With r²SCAN, we obtain for MgZn3O4 in I-42m an atomic volume of 11.8 Å^3/atom.

Calculations on LiMg2Ti4VN8 in P-4m2, No. 115 with GGA-PBEsol yield an atomic volume of 9.2 Å^3/atom.

Calculations on NaSrNbVO6 in P2_1, No. 4 with PBEsol+DMFT at 600 K yield a DMFT magnetic-ion character of the band-edge states (lesser of the two edge values, 0 if there is no gap or a broad band defines it) of 69 %.

With r²SCAN, we obtain for Sc3AlN4 in P3m1, No. 156 an atomic volume of 11.2 Å^3/atom.